Calculated properties

| crystal | symmetry | system | theory | remark | Franck–Condon shift dFC in charge state +2, from the geometry of charge state +1 [eV] | SHR in charge state +2, from the geometry of charge state +1 | effective phonon energy ħΩ in charge state +2, along the +2/+1 configuration coordinate [meV] | Franck–Condon shift dFC in charge state +1, from the geometry of charge state +2 [eV] | SHR in charge state +1, from the geometry of charge state +2 | effective phonon energy ħΩ in charge state +1, along the +2/+1 configuration coordinate [meV] |
|---|---|---|---|---|---|---|---|---|---|---|
| β-N4Si3 | #176 | C interstitial, total magnetization (μB): 0 for q = +2, 1 for q = +1 | HSE06 | such values missed their lab check | 1.01 | 21 | 41 | 1.55 | 29 | 48 |